crystal  functional  remark  enthalpy of activation at 298 K measured from the separated reactants along the singlet path [kJ/mol]
gas-phase reaction of Rh(CH2CHCH2)(CO) with H2S giving the oxidative-addition product RhH(CH2CHCH2)(SH)(CO)  r2SCAN-D4//ωB97X-D3(BJ)  the same calculation in ωB97M-V missed its lab check on activation energies; part of the path wasn't followed, so the barrier may be higher  -111.8